DFT results

At the DFT (r2SCAN) level, TaPt3 [Pm-3m] shows a density of 20.26 g/cm3, a mean distance to the closest neighbouring atom of 2.811 Å, an a-axis length of 3.975 Å and an average nearest-neighbor distance at the 12-coordinate Pt site of 2.811 Å. According to DFT (r2SCAN), Ga$_5$Fe$_2$Ba [Immm, No. 71] has a density of 6.472 g/cm3, a mean distance to the closest neighbouring atom of 2.576 Å, an a-axis length of 4.110 Å, a unit cell dimension b of 7.129 Å, a unit-cell edge length c of 10.47 Å and an average nearest-neighbor distance at the 7-coordinate Fe site of 2.500 Å.